crystal	system	theory	remark	result
amorphous InGaZnO4 (a-InGaZnO4)	O atom (bonded to 2 In and 2 Zn; 2.67 Å from the defect) at interstitial H (charge +1; as a hydroxyl; nearest metals Ga at 2.4 Å, Zn at 2.5 Å, Zn at 2.7 Å, Zn at 2.8 Å and Ga at 3.0 Å)	HSE06 on r2SCAN geometries	such values missed their lab check; a learned potential made the glass	quadrupole coupling C_Q of ¹⁷O -3.04 MHz
the gas-phase dissociation GaClI → GaI + Cl	-	B2GP-PLYP-D3(BJ)//ωB97X-D3(BJ)	not checked against measurements	bond dissociation energy at 0 K 2.18 eV
amorphous TiO2 with 4.1 OH per nm²	reaction [C6H6N]* + TiCl4 → Cl* + [C6H6N]TiCl3 at a full inhibitor layer of aniline (bound by aniline + OH* → C6H6N* + H2O; 2.7 per nm²), less one molecule per cell,, 1.46 nm² cell, gas at 10 Pa	transition-state theory on rev-vdW-DF2//r2SCAN+rVV10	not checked against measurements; from a constrained structure, not a true saddle; one patch of a glass that a learned potential made; the products lie above the transition state; with estimated vibrations	log10 of the rate constant of the reaction from the adsorbed state in s⁻¹ (250 °C) 2.3
Pca21-phase HfO2 with scandium on 6.25% of its cation sites, 1.56% of its O sites vacant to compensate and a further 1.56% vacant without compensation	fully relaxed, one Hf30Sc2O62 SQS, uniform shift-across (SA) switching path through Pbcm, O passing through the cation planes	LDA	the same calculation in r2SCAN+rVV10 missed its lab check; real films switch at far lower fields	intrinsic coercive field from the path's steepest slope (forward) 18.2 MV/cm; intrinsic coercive field from the path's steepest slope (backward) 17.6 MV/cm